Simulation summary

- trigonal Fe$_6$CSb$_2$ (space group P$\bar{3}$m1, trigonal): r2SCAN meta-GGA bulk modulus K 121 GPa
- tetragonal MgFe$_2$Ir$_4$Al (space group P4/mmm, tetragonal): r2SCAN meta-GGA bulk modulus K 232 GPa
- hexagonal Nb$_2$Mn$_3$Ga (space group P6$_3$/mmc, hexagonal): r2SCAN meta-GGA bulk modulus K 117 GPa
- Cu5Sc2AlF24 (space group P2/m): r2SCAN+U bulk modulus K 60 GPa
- orthorhombic LiMg$_2$Cr$_8$GaC$_4$ (space group Ama2, orthorhombic): r2SCAN meta-GGA bulk modulus K 107 GPa
- trirutile-type LiV$_2$F$_6$: r2SCAN+U bulk modulus K 89 GPa
- Nb2WCoB3 (space group Cmcm): r2SCAN meta-GGA bulk modulus K 288 GPa
- cubic Fe$_3$Co$_2$Al$_8$ (space group I$\bar{4}$3m, cubic): r2SCAN meta-GGA bulk modulus K 140 GPa
- rhombohedral CuNiO$_3$ (space group R3c, rhombohedral): r2SCAN meta-GGA bulk modulus K 219 GPa
- rhombohedral PtAlO$_2$ (space group R$\bar{3}$m, rhombohedral): r2SCAN meta-GGA bulk modulus K 239 GPa
- rhombohedral MnAl$_3$C$_3$ (space group R3m, rhombohedral): r2SCAN meta-GGA bulk modulus K 155 GPa
- orthorhombic Ca$_2$Fe$_3$Si$_4$ (space group Cmcm, orthorhombic): r2SCAN meta-GGA bulk modulus K 93 GPa
- orthorhombic Fe$_5$CoP$_3$ (space group Amm2, orthorhombic): r2SCAN meta-GGA bulk modulus K 224 GPa
- monoclinic CaLa$_2$MoO$_6$ (space group P2$_1$/c, monoclinic): r2SCAN meta-GGA bulk modulus K 148 GPa
- monoclinic BeTi$_2$O$_4$ (space group P2$_1$/c, monoclinic): r2SCAN+U bulk modulus K 197 GPa
- orthorhombic lithium selenide (space group Pnma, orthorhombic): r2SCAN meta-GGA bulk modulus K 35 GPa
- monoclinic V$_8$WGe (space group P2/m, monoclinic): r2SCAN meta-GGA bulk modulus K 201 GPa
- monoclinic KAgFe$_2$S$_4$ (space group Pc, monoclinic): r2SCAN meta-GGA bulk modulus K 46 GPa
- tetragonal LiFeRh$_4$Al$_6$ (space group P4/mmm, tetragonal): DFT (PBEsol) bulk modulus K 176 GPa
- orthorhombic K$_4$TlAgS$_4$ (space group I222, orthorhombic): r2SCAN meta-GGA bulk modulus K 24 GPa
- rhombohedral K$_2$ZnP (space group R$\bar{3}$m, rhombohedral): r2SCAN meta-GGA bulk modulus K 15 GPa
- orthorhombic Mn$_3$RhN (space group Amm2, orthorhombic): r2SCAN meta-GGA bulk modulus K 135 GPa
- hexagonal Ba$_3$TiN$_3$ (space group P6$_3$/m, hexagonal): r2SCAN meta-GGA bulk modulus K 33 GPa
- monoclinic Mg$_7$Mo$_2$O$_{10}$ (space group C2, monoclinic): r2SCAN+U bulk modulus K 138 GPa